When La6Sn2CN [Fm-3m] is calculated with r²SCAN, the number of electrons in occupied 5p states per Sn atom is 3.0, the Sn 5p-band center vs. E_F (occupied states) is -1.90 eV, the number of electrons in occupied 2p states per C atom is 3.0, the C 2p-band center vs. E_F (occupied states) is -1.80 eV, the number of electrons in occupied 2p states per N atom is 3.9 and the N 2p-band center vs. E_F (occupied states) is -3.17 eV.
We ran r2SCAN+rVV10 on La3CoBi [Cmmm] and found that its number of electrons in occupied 6s states per Bi atom is 1.6, its Bi 6s-band center vs. E_F (occupied states) is -10.90 eV, its number of electrons in occupied 6p states per Bi atom is 3.6 and its Bi 6p-band center vs. E_F (occupied states) is -2.51 eV.
When tetragonal IrIn3 [P42/mnm, tetragonal] is calculated with r²SCAN, the number of electrons in occupied 5d states per Ir atom is 8.1, the Ir 5d-band center vs. E_F (occupied states) is -3.37 eV, the number of electrons in occupied 5s states per In atom is 1.1, the In 5s-band center vs. E_F (occupied states) is -6.23 eV, the number of electrons in occupied 5p states per In atom is 1.9 and the In 5p-band center vs. E_F (occupied states) is -4.03 eV.
We ran r2SCAN+rVV10 on triclinic C6H16N2S4W [P-1, triclinic] and found that its number of electrons in occupied 2p states per N atom is 3.9, its centroid of the occupied N 2p PDOS (E_VBM = 0) is -8.30 eV, its number of electrons in occupied 1s states per H atom is 0.6, its centroid of the occupied H 1s PDOS (E_VBM = 0) is -6.28 eV, its number of electrons in occupied 5d states per W atom is 4.6 and its centroid of the occupied W 5d PDOS (E_VBM = 0) is -2.84 eV.
We ran r2SCAN+rVV10 on Na4BiSb3Te8 [R-3m] and found that its number of electrons in occupied 5s states per Te atom is 1.8, its centroid of the occupied Te 5s PDOS (E_VBM = 0) is -10.57 eV, its number of electrons in occupied 5p states per Te atom is 4.6 and its centroid of the occupied Te 5p PDOS (E_VBM = 0) is -1.98 eV.
When Sc2NiIr [P4/mmm] is calculated with r²SCAN, the number of electrons in occupied 3d states per Sc atom is 1.9, the Sc 3d-band center vs. E_F (occupied states) is -2.62 eV, the number of electrons in occupied 3d states per Ni atom is 8.9, the Ni 3d-band center vs. E_F (occupied states) is -1.97 eV, the number of electrons in occupied 5d states per Ir atom is 8.1 and the Ir 5d-band center vs. E_F (occupied states) is -3.13 eV.
When monoclinic K3Sc2PuS6 [C2/m, monoclinic] is calculated with r²SCAN, the number of electrons in occupied 3p states per S atom is 4.9 and the centroid of the occupied S 3p PDOS (E_VBM = 0) is -2.85 eV.
When tetragonal Sr2AlHO3 [I4mm, tetragonal] is calculated with r²SCAN, the number of electrons in occupied 3p states per Al atom is 0.7, the centroid of the occupied Al 3p PDOS (E_VBM = 0) is -3.78 eV, the number of electrons in occupied 2p states per O atom is 5.3, the centroid of the occupied O 2p PDOS (E_VBM = 0) is -2.23 eV, the number of electrons in occupied 1s states per H atom is 1.5 and the centroid of the occupied H 1s PDOS (E_VBM = 0) is -1.81 eV.
We ran r2SCAN+rVV10 on monoclinic Pa2I8Cl [C2/m, monoclinic] and found that its number of electrons in occupied 6d states per Pa atom is 2.6, its number of electrons in occupied 5f states per Pa atom is 1.7, its centroid of the occupied Pa 5f PDOS (E_VBM = 0) is -1.50 eV, its number of electrons in occupied 5p states per I atom is 5.1, its centroid of the occupied I 5p PDOS (E_VBM = 0) is -2.31 eV and its number of electrons in occupied 3p states per Cl atom is 5.2.
When MnPt3 [P63/mmc] is calculated with r²SCAN, the number of electrons in occupied 3d states per Mn atom is 5.5, the Mn 3d-band center vs. E_F (occupied states) is -2.85 eV, the number of electrons in occupied 5d states per Pt atom is 9.0 and the Pt 5d-band center vs. E_F (occupied states) is -3.39 eV.
When orthorhombic AgTeO4 [Cccm, orthorhombic] is calculated with r²SCAN, the number of electrons in occupied 2p states per O atom is 4.9 and the centroid of the occupied O 2p PDOS (E_VBM = 0) is -3.69 eV.
We ran r²SCAN on La8Ag2Al [C2/m] and found that its number of electrons in occupied 3p states per Al atom is 2.0 and its Al 3p-band center vs. E_F (occupied states) is -1.41 eV.
When Zn2MnSe3 [Cc] is calculated with r²SCAN, the number of electrons in occupied 3d states per Zn atom is 10, the centroid of the occupied Zn 3d PDOS (E_VBM = 0) is -6.43 eV, the number of electrons in occupied 3d states per Mn atom is 5.3, the centroid of the occupied Mn 3d PDOS (E_VBM = 0) is -2.48 eV, the number of electrons in occupied 4p states per Se atom is 5.1 and the centroid of the occupied Se 4p PDOS (E_VBM = 0) is -2.49 eV.
We ran r2SCAN+U on triclinic YFeW2O8 [P-1, triclinic] and found that its number of electrons in occupied 4d states per Y atom is 1.1, its centroid of the occupied Y 4d PDOS (E_VBM = 0) is -5.61 eV, its number of electrons in occupied 3d states per Fe atom is 6.2, its centroid of the occupied Fe 3d PDOS (E_VBM = 0) is -4.21 eV, its number of electrons in occupied 5d states per W atom is 3.1 and its centroid of the occupied W 5d PDOS (E_VBM = 0) is -6.36 eV.
We ran r²SCAN on monoclinic Ba6RhAu3 [P21/c, monoclinic] and found that its number of electrons in occupied 5p states per Ba atom is 6.0, its Ba 5p-band center vs. E_F (occupied states) is -14.21 eV, its number of electrons in occupied 4d states per Rh atom is 9.1, its Rh 4d-band center vs. E_F (occupied states) is -1.87 eV, its number of electrons in occupied 5d states per Au atom is 9.9 and its Au 5d-band center vs. E_F (occupied states) is -4.56 eV.
When orthorhombic indium diiodide [Pnna, orthorhombic] is calculated with r2SCAN+rVV10, the number of electrons in occupied 5s states per In atom is 1.5, the centroid of the occupied In 5s PDOS (E_VBM = 0) is -3.52 eV, the number of electrons in occupied 5p states per In atom is 1.3, the number of electrons in occupied 5p states per I atom is 5.2 and the centroid of the occupied I 5p PDOS (E_VBM = 0) is -1.77 eV.
When orthorhombic Hf2ZrNiCu2Ga3 [Amm2, orthorhombic] is calculated with r²SCAN, the number of electrons in occupied 3d states per Cu atom is 9.6, the Cu 3d-band center vs. E_F (occupied states) is -3.71 eV, the number of electrons in occupied 4s states per Ga atom is 1.1, the Ga 4s-band center vs. E_F (occupied states) is -7.08 eV, the number of electrons in occupied 4p states per Ga atom is 2.6 and the Ga 4p-band center vs. E_F (occupied states) is -3.18 eV.
When rhombohedral Rh3InSnS2 [R-3m, rhombohedral] is calculated with r²SCAN, the number of electrons in occupied 4d states per Rh atom is 8.2, the centroid of the occupied Rh 4d PDOS (E_VBM = 0) is -2.84 eV, the number of electrons in occupied 5s states per In atom is 1.2, the centroid of the occupied In 5s PDOS (E_VBM = 0) is -5.78 eV, the number of electrons in occupied 5p states per In atom is 1.7 and the centroid of the occupied In 5p PDOS (E_VBM = 0) is -3.68 eV.
When monoclinic C8H4ClNO2Te [P21/c, monoclinic] is calculated with r2SCAN+rVV10, the number of electrons in occupied 3p states per Cl atom is 5.5 and the centroid of the occupied Cl 3p PDOS (E_VBM = 0) is -2.43 eV.
When tetragonal CsIr2Sb2 [I4/mmm, tetragonal] is calculated with r2SCAN+rVV10, the number of electrons in occupied 5p states per Sb atom is 3.5 and the Sb 5p-band center vs. E_F (occupied states) is -3.94 eV.
When La3ScZn4 [P4/mmm] is calculated with r²SCAN, the number of electrons in occupied 3d states per Zn atom is 9.9 and the Zn 3d-band center vs. E_F (occupied states) is -7.20 eV.
When monoclinic CaAgSn2S4 [P2/m, monoclinic] is calculated with r²SCAN, the number of electrons in occupied 4d states per Ag atom is 9.8, the Ag 4d-band center vs. E_F (occupied states) is -3.78 eV, the number of electrons in occupied 5s states per Sn atom is 1.8, the Sn 5s-band center vs. E_F (occupied states) is -5.78 eV, the number of electrons in occupied 5p states per Sn atom is 1.7 and the number of electrons in occupied 3p states per S atom is 4.9.
We ran r²SCAN on monoclinic CsRuH2F8 [C2/m, monoclinic] and found that its number of electrons in occupied 5p states per Cs atom is 6.0, its centroid of the occupied Cs 5p PDOS (E_VBM = 0) is -4.93 eV, its number of electrons in occupied 4d states per Ru atom is 5.2, its centroid of the occupied Ru 4d PDOS (E_VBM = 0) is -4.15 eV, its number of electrons in occupied 1s states per H atom is 0.2 and its centroid of the occupied H 1s PDOS (E_VBM = 0) is -6.34 eV.
We ran r²SCAN on Ba2PaIrO6 [Fm-3m] and found that its number of electrons in occupied 5p states per Ba atom is 5.9, its centroid of the occupied Ba 5p PDOS (E_VBM = 0) is -12.98 eV, its number of electrons in occupied 6d states per Pa atom is 1.7, its centroid of the occupied Pa 6d PDOS (E_VBM = 0) is -4.87 eV, its number of electrons in occupied 5f states per Pa atom is 1.6 and its centroid of the occupied Pa 5f PDOS (E_VBM = 0) is -3.63 eV.